Computed values

| Formula | Space group | System | Functional | Result |
|---|---|---|---|---|
| ZrTaCoSi2 | I-4m2, No. 119 | (100) face, 7.5 Å film | HSE06 hybrid DFT | density of states within about 0.2 eV of the Fermi energy 0.240 states/eV per atom; spin polarisation near the Fermi level 25.21 %; largest on-site spin moment 1.727 μB |
| SrCaInN | Cmcm, No. 63 | (110) face, 10.6 Å film | HSE06 hybrid DFT | density of states within about 0.2 eV of the Fermi energy 0.252 states/eV per atom |